First-principles data

the gas-phase dissociation NbBr → Nb + Br
functional: CCSD(T)//ωB97X-D3(BJ)
remark: not checked against measurements; includes a large, rough spin-orbit shift
bond dissociation energy at 0 K: 3.89 eV